* monoclinic Bi3 Na2 Rb1 S3 Te3 (C2/m): r2SCAN+rVV10 density 5.38 g/cm³, energy above competing phases 84 meV/atom, cohesive energy 2.99 eV/atom